Q: What does r2SCAN give for tetragonal Ca2Pd4AuSb3 (#115)?
A: The cell volume per atom is 21.8 Å³/atom.

Task: estimate the HSE06 result for monoclinic Cs2BaCo2O6 (#12).
Answer: maximum absolute site-projected moment within Co spheres 2.04 μB and maximum absolute site-projected moment within O spheres 0.24 μB